At the scalar-relativistic MP2 level, a two-atom system of uncharged Li and Ba in free space (pair energy minus the sum of the isolated-atom energies, lowest state found) (remark: not checked against measurements) shows an interaction energy (0.1 Å apart) of 11101.1 eV, an interaction energy (0.125 Å apart) of 7686.0 eV, an interaction energy (0.15 Å apart) of 5626.4 eV, an interaction energy (0.2 Å apart) of 3323.1 eV, an interaction energy (0.25 Å apart) of 2096.5 eV and an interaction energy (0.3 Å apart) of 1391.5 eV. At the r²SCAN+rVV10 level, the reaction Ni* + 2 Cl* + PEt3(g) → Ni vacancy + NiCl2(PEt3)(g) at a top Ni atom (originally bonded to 5 Cl) on (10-14) surface of NiCl2 (1.44 nm² surface cell) (remark: not checked against measurements; a structure isn't fully relaxed; another spin state is close in energy) shows an overall reaction energy per atom removed of 1.58 eV. According to r²SCAN+rVV10, clean alpha-phase Al2O3(0001) substrate after C2H4 adsorption (undissociated, 0.73 molecules/nm²) has an adsorption energy (negative if bound) of -0.91 eV. At the hybrid DFT (HSE06) level, B on Si's site in alpha-quartz SiO2 (space group P3221) (charge 0, spin 1/2, about C1 symmetry, nucleus: Si with 4 O at 1.61 to 1.62 Å, 3.54 Å from the atom with the most spin) shows a net spin on the atom (in its Voronoi cell) of 0.000 electrons.